First-principles data

B2GP-PLYP-D3(BJ)//ωB97X-D3(BJ) gives the electron-induced dipolar dissociation of gaseous WFCl₂ into F⁻ and WCl₂⁺ (remark: not checked against measurements) a thermochemical threshold at 0 K of 10.32 eV.
ωB97M-V without VV10//ωB97X-D3(BJ) predicts that gaseous Bi(OH)2 (name: dihydroxobismuth) (remark: not checked against measurements) has a mean static electronic polarizability volume α′ of 8.04 Å³.
CCSD(T)//ωB97X-D3(BJ) predicts that the gas-phase DEA channel SiCl(NH₂)₂ + e⁻ → SiCl(NH₂)⁻ + NH₂ (remark: not checked against measurements) has a thermochemical threshold at 0 K of 2.31 eV.
PBE0-D3(BJ) gives the gas-phase reaction Al(iPr)3 + NH3 → Al(iPr)2(NH2) + C3H8 (remark: not checked against measurements; the barrier from the reactants' complex may be much higher) a single-step enthalpy of the transition state relative to separated reactants at 298 K of -11.6 kJ mol⁻¹ and a ΔS^‡ of the elementary step at 298 K and 1 bar, vs. separated reactants of -169 J/(mol K).
r2SCAN meta-GGA predicts that H_i defect in amorphous In-Ga-Zn oxide, cation ratio In:Ga:Zn = 1:1:2 (charge +1, as a hydroxyl whose O is bonded to Ga at 1.85 Å, In at 2.16 Å, with the next O 1.81 Å from H) (remark: a learned potential made the glass; this method's wavenumbers just missed their lab check) has a harmonic O-H stretching frequency of 3222 cm-1, an interatomic distance of the O–H bond of 0.990 angstrom and a net charge on H by Bader partitioning of 0.64 e.
optB88-vdW//rev-vdW-DF2 gives the reaction Mo(CH2CHCH2)(Cp)* → Mo(Cp)* + CH2CHCH2* on Mo(111) (remark: the same calculation in rev-vdW-DF2 missed its lab check; the barrier may be too low, as DFT didn't follow the whole path) an activation energy from the adsorbed reactant of 0.35 eV.
B2GP-PLYP-D3(BJ)//ωB97X-D3(BJ) predicts that the gas-phase dissociative ionization e⁻ + Hf(NMe2)2(OiPr) → Hf(NMe2)(OiPr)⁺ + NMe2 + 2 e⁻ (remark: not checked against measurements) has a thermochemical threshold at 0 K of 9.50 eV.
LAK on r2SCAN geometries gives an O atom (bonded to 2 Ga and 1 Zn; 3.74 Å from the defect) at interstitial H (charge -1; as a hydroxyl; nearest metals Ga at 2.3 Å, Ga at 2.4 Å, Ga at 2.4 Å, Ga at 2.9 Å and Ga at 3.0 Å) in amorphous Ga-Zn oxide (Ga:Zn = 5:1) (remark: such values missed their lab check; a learned potential made the glass; metals trap two of the electrons, and in HSE06 such forms are almost never as stable as charge +1) a ¹⁷O quadrupole coupling constant (C_Q) of 4.57 MHz.
transition-state theory on r2SCAN+rVV10 gives the reaction B-O + H2O → B-OH + H-O of one molecule with one B-O bond in B- and P-doped silica glass with B:P:Si = 3:2:14 (simulated as Si₂₈B₆P₄O₇₅) (at one 1.37 Å bond picked for a low transition state, with the attacked B bonded to 3 O, and the leaving O to 1 B and 1 Si at an angle of 123° to the bond) (remark: not checked against measurements; the glass is a bond-switching model; no tunnelling or back reaction) a log10(A/s⁻¹) at 25 °C (ZPE term included in A) of 15.0, a lg k at 400 °C (rate constant k in s⁻¹, reactant molecule already beside the bond) of 5.6, a log₁₀ of the pseudo-first-order rate constant per bond in s⁻¹, in equilibrium with gas at 1 bar and 400 °C of 1.5, a log10(A/s⁻¹) at 400 °C (ZPE term included in A) of 14.1, a lg k at 900 °C (rate constant k in s⁻¹, reactant molecule already beside the bond) of 9.0 and a log₁₀ of the pseudo-first-order rate constant per bond in s⁻¹, in equilibrium with gas at 1 bar and 900 °C of 2.9.
HSE06 hybrid DFT predicts that hydrogen at an interstitial site complexed with a magnesium dopant on a silicon site in α-quartz silicon(IV) oxide (charge 0, spin 1/2, about C1 symmetry, nucleus: Mg with 4 O at 1.80 to 1.99 Å, part of the defect, 1.89 Å from the atom with the most spin) (remark: the isotropic part lacks core polarization) has an isotropic part of the ²⁵Mg hyperfine tensor of 4.78 MHz and a magnesium-25 anisotropic HFCC b defined by A∥ = a_iso + 2b of 0.14 MHz.
r2SCAN meta-GGA gives hydrogen at an interstitial site complexed with a silicon-on-nitrogen antisite defect in beta-trisilicon tetranitride (charge 0, on the N site with 3 Si at 1.73 to 1.74 Å) (remark: such values missed their lab check; the frozen core may make Si's shifts 10 to 20% too large) an initial-state Si 2p core-level shift ΔEB with respect to the perfect crystal for the atom at 0.7 Å from the defect centre of -3.43 eV, an initial-state ΔEB(Si 2p) w.r.t. perfect crystal (avg. of 2 atoms at r = 2.4 Å from defect center, lower-valued of 2 site types at this r) of -0.87 eV, a Si 2p BE(defective) − BE(pristine), initial state only, single atom, higher-valued of 2 kinds of site at 2.4 Å from the defect centre of -0.54 eV, an initial-state Si 2p core-level shift ΔEB with respect to the perfect crystal for the atom at 2.8 Å from the defect centre of 0.17 eV and an initial-state Si 2p core-level shift ΔEB with respect to the perfect crystal for the atom at 3.7 Å from the defect centre of 0.08 eV.
r2SCAN with HSE06 band edges + a hydrogenic model with r2SCAN's band mass gives Cl on O's site in rutile SnO2 (space group P42/mnm) (remark: the host's gap may be too narrow; this method missed its lab check) an ε(+1/0) − Ev of 2.83 eV and a donor ionization energy (+1/0) of 0.02 eV. Experimentally, SnO2 (rutile, P42/mnm) has a defect level below the conduction band of 0.12 eV (for Cl, donor).
r2SCAN+rVV10 predicts that a ferroelectric Pca2_1 Hf₀.₅Zr₀.₅O₂(001) film sandwiched between W(110) electrodes under short-circuit conditions (8 cation planes thick, ordered alloy, bcc W strained to fit the film, abrupt single-domain model, polarization counted from cubic fluorite, with Al in place of all the outermost cations and 1/2 O removed for each outermost cation at its top interface, polarized toward the top interface, planes counted from the interface that the polarization points away from) (remark: not checked against measurements) has an out-of-plane polar cation–anion displacement δz in cation plane 2 of 0.28 angstrom, an out-of-plane polar cation–anion displacement δz in cation plane 3 of 0.29 angstrom, an out-of-plane polar cation–anion displacement δz in cation plane 4 of 0.29 angstrom, an out-of-plane polar cation–anion displacement δz in cation plane 5 of 0.30 angstrom, an out-of-plane polar cation–anion displacement δz in cation plane 6 of 0.30 angstrom and an out-of-plane polar cation–anion displacement δz in cation plane 7 of 0.31 angstrom.
r2SCAN-D4//PBE0-D3(BJ) gives the gas-phase reaction Al(CH3CH(CH2)CH3)2(hfac) → AlH(CH3CH(CH2)CH3)(hfac) + CH3C(CH2)CH3 (hfac: hexafluoroacetylacetonate) (remark: not checked against measurements) a molar reaction enthalpy at 298 K of 108.1 kJ mol⁻¹.
r2SCAN meta-GGA predicts that a Ga atom (bonded to 4 O; 2.73 Å from the defect) at interstitial H (charge -1; as a hydroxyl; nearest metals Ga at 2.3 Å, Zn at 2.6 Å, Ga at 2.7 Å, Zn at 2.9 Å and Zn at 3.3 Å) in amorphous mixed oxide of indium, gallium and zinc in the atomic proportions 1:3:2 (remark: such values missed their lab check; a learned potential made the glass; metals trap two of the electrons, and in HSE06 such forms are almost never as stable as charge +1) has a ⁷¹Ga quadrupole coupling C_Q (eQV_zz/h) of 19.9 MHz and an electric field gradient asymmetry parameter of 0.48.
r2SCAN meta-GGA predicts that an O atom (bonded to 3 In and 1 Zn; 3.44 Å from the defect) at an O vacancy (charge +2; the missing O was bonded to 1 In, 1 Ga and 1 Zn; nearest metals In at 2.2 Å, Zn at 2.2 Å, Ga at 2.8 Å, Zn at 3.1 Å and In at 3.5 Å) in amorphous InGaZnO4 of low density (5.24 g/cm³) (remark: not checked against measurements; a learned potential made the glass; includes a lasting rearrangement of the glass; without the cell's charged background, about 0.2 eV higher per unit of positive charge; with the core hole its sign may differ) has an initial-state ΔBE(O 1s) vs. the O mean in the defect-free film of 0.19 eV and an initial-state ΔBE(O 1s) vs. the same atom without the defect of 0.20 eV.